crystal, symmetry, functional, formation energy per atom [eV atom⁻¹]
Ni4SeTe3, #160, PET-OMat-S (machine-learned potential), -0.11
Ga2Al2P3Sb, R3m, DFT (LDA), -0.33
Al5Sb3Te3, #25, rMS-RPBEl, -0.30
NbSbTa2, #131, PET-MAD-S 1.6 (machine-learned potential), -0.22